Formula & Symmetry & Case & expt. & Method & Remark & Result \\
\hline
Pb$_4$SnS$_2$Se$_3$ & Cm & - & - & PBEsol & doubtful: it relaxed to a cell whose proportions differ from the given one's by over 8% & stiffness matrix element C44 49.60 GPa; ν$_H$ 0.264; aggregate compressional wave velocity V$_P$ 3.561 km/s; aggregate shear-wave velocity V$_S$ 2.017 km/s; θ$_D$ from elastic constants 223.0 K \\
(110) Nb$_5$Mo surface & P4/mmm & film 4.6 angstroms in thickness & - & r²SCAN & doubtful & average DOS within approximately ±0.2 eV of the Fermi level 1.138 states/eV per atom \\
SrPdZnGe2 & I-4m2 & neutral He interstitial, 25-atom cell & - & r²SCAN & - & average DOS within approximately ±0.4 eV of the Fermi level 0.310 states/eV per atom \\
molybdenum ditelluride & P6$_3$mc & two-dimensional (2D) nanosheet, 1 monolayer & MoTe2 (P63/mmc): ionisation energy 4.9 eV ((0001) face, photoemission) & MS1 & - & VBM depth below vacuum 5.0 eV \\
pilsenite (Bi4Te3) & R-3m & Sr substituting for Bi (6-fold site), 1 in 16 & - & vdW-DF-cx & doubtful: it includes the strain energy of another functional's geometry & substitution energy -2.6 eV \\
Y5Ir2 & C2/c & (001) surface, 7.1 Å film & - & v2-sregTM & - & electron work function 3.2 eV \\
(110) Ba$_4$P$_2$O surface & Cmce & film 6.5 angstroms in thickness & - & HSE06 & - & theoretical min. direct gap 1.277 eV \\
Ta3In & Pm-3n & Mg substituting for In, 1 in 8 & - & r2SCAN+SOC & - & average DOS within approximately ±0.4 eV of the Fermi level 1.179 states/eV per atom \\